Computed values

rhombohedral lunar caustic [R3c], paired N-on-O and O-on-N antisites, charge: 0 / r2SCAN meta-GGA (remark: ends as another defect, in which an exchanged atom lies far from the site that it was given) / energy cost of swapping two nearby atoms: 4.87 eV